DFT results

crystal & space group & system & measured & functional & work function [eV] \\
\hline
TiV$_{4}$W intermetallic & C2/m, No. 12 & (110) slab & - & r2SCAN & 3.97 \\
Hf2ZrGe2 & P4/mbm & (301) surface & - & r2SCAN & 3.93 \\
FeB-type hafnium monosilicide & - & (211) slab & - & r2SCAN & 3.84 \\
Ti$_{3}$VMo intermetallic & P2$_{1}$/m, No. 11 & (301) slab & - & r2SCAN & 3.41 \\
Co2ZnSi & P4/mmm & (001) surface, no spin & - & PBEsol & 4.16 \\
erbium copper phosphide Er$_{4}$Cu$_{5}$P$_{7}$ & I-42m, No. 121 & (102) slab & - & r2SCAN & 4.23 \\
Ti$_{6}$ON$_{5}$ & C2/m, No. 12 & (10-1) slab & - & r²SCAN+rVV10 & 2.65 \\
titanium iron antimonide Ti$_{5}$FeSb$_{2}$ & I4/mcm, No. 140 & (100) slab & - & r2SCAN & 4.02 \\
Cr3Si & Pm-3n & (211) surface & Cr3Si (phase not stated): work function 3.23 eV (1400 K, thermionic emission) & r2SCAN & 4.14 \\
titanium platinum antimonide TiPt$_{5}$Sb & P4/mmm, No. 123 & (001) slab & - & r2SCAN & 4.94 \\
ScHf & P-6m2 & (11-20) surface & - & r2SCAN & 3.19 \\
Sc$_{6}$Pt$_{5}$ intermetallic & Immm, No. 71 & (100) slab & - & r²SCAN+rVV10 & 3.72 \\